1. InGa5As6 (P3m1): GGA-PBEsol computed highest occupied to lowest unoccupied eigenvalue gap 0.000 eV
2. Fe₂CoNi (Cmcm), (0 0 1) surface, thickness t = 8.1 Å: r²SCAN work function φ 4.8 eV
3. Janus SnSSe (P3m1), sheet, 2 layers: r²SCAN harmonic mean of the directional hole effective masses 0.441 m_0
4. InGaSSe (P3m1), 2D sheet, number of layers: 4: HSE06@PBE computed minimum direct energy gap 1.363 eV
5. TiAg (P4/nmm), (100) surface, 7.1 Å film: DFT-LDA work function φ 4.0 eV
6. ZrTaC₂ (R-3m), (10-10) surface, thickness t = 3.7 Å: GGA-PBEsol work function φ 3.2 eV
7. SrAgNiAs₂ (I-4m2): GGA-PBEsol bulk modulus K 81 GPa
8. 1T-CrTe2 (P-3m1), sheet, 4 layers: DFT-LDA average DOS within approximately ±0.2 eV of the Fermi level 0.567 states/eV per atom, spin polarization near E_F 51.64 %, largest on-site spin moment 2.872 μ_B
9. ZrTi₂N₃ (P-3m1), point defect Nb_Zr, 25% Nb-doped: r²SCAN length of lattice vector a 3.070 Å, lattice parameter c 7.549 Å, average distance from the dopant site to its 6 nearest neighbors 2.244 Å, per-atom volume change ΔV/V_0 -1.061 %
10. alpha-quartz GeO2 (P3121): GGA-PBE formation energy from the elements -1.5 eV atom⁻¹; vs experiment: formation enthalpy -537.6 kJ/mol (hexagonal)
11. SnSi₄C₃Ge₂ (P3m1), neutral point defect V_Ge (4-fold site), supercell size: 30 atoms, reference: pure elements: PET-MAD-S 1.6 (machine-learned potential) defect formation energy 0.6 eV
12. PdNiGeSi (Pm), neutral point defect Ge_Pd (site 1 of 2), 32 atoms per supercell: RPBE average DOS within approximately ±0.4 eV of the Fermi level 0.330 states/eV per atom
13. Ru₂PSb (Pmn2₁), point defect Se_P, 12.5% Se-doped: GGA-PBE (remark: doubtful: the average over energy may be far from the value at the Fermi level itself, and can even change the other way) average DOS within approximately ±0.4 eV of the Fermi level 0.614 states/eV per atom
14. TaMoSe₄ (P-6m2), neutral point defect V_Se (next to 3 Ta), supercell size: 24 atoms, reference: pure elements: PET-OMAD-S (machine-learned potential) (remark: doubtful: it includes the strain energy of another functional's geometry) defect formation energy 2.8 eV
15. Mo₂S₃Te (P1), point defect Se_Te (site 1 of 2), substitution level 1/4: HSE06@PBE computed max. energy gap near E_F 1.125 eV, computed highest occupied to lowest unoccupied eigenvalue gap 1.125 eV
16. PbSnO2 (P21/m), sheet, 2 layers: rev-vdW-DF2 cleaving energy 0.4 J m-2
17. MnTe₂ (Fd-3m), (0 0 1) surface, thickness t = 5.5 Å: GGA-PBE surface energy γ 0.3 J m-2
18. vacancy-ordered double perovskite Rb2SnBr6 (Fm-3m), (111) surface, 12.3 Å film: r²SCAN E_vac − E_CBM 4.7 eV
19. TiTaGe2Si2 (F222): MACE-MPA-0 (machine-learned potential) formation energy from the elements -0.4 eV atom⁻¹
20. Zn₆Te₅Se (P-4m2): GGA-PBEsol electron effective mass m* 0.08 m_0
21. In₃Ga₂P₅ (I-4m2): PET-OMAD-S (machine-learned potential) bulk modulus K 70 GPa
22. InAlAsSb (R3m), (11-20) surface, thickness t = 6.4 Å: GGA-PBEsol E_vac − E_CBM 4.8 eV
23. Pb₂SnS₃ (P2₁/m), (0 1 0) surface, thickness t = 6.3 Å: GGA-PBE E_vac − E_CBM 3.8 eV
24. Al8Se7S (P3m1), Cl substituting for Se (site 4 of 7), 1 in 28: PBE+D3 (remark: doubtful: it includes the strain energy of another functional's geometry) ΔE_sub 0.5 eV